Formula & Space group & System & Functional & Mean nearest-neighbour (NN) spacing [angstrom] & Extent of the slab's atomic coordinates along the surface normal [angstrom] & min. internuclear distance [angstrom] \\
\hline
orthorhombic RuV$_4$W (100) & Cmmm, orthorhombic & t$_{film}$ = 8.4 Å & r2SCAN & 2.526 & 6.381 & 2.503 \\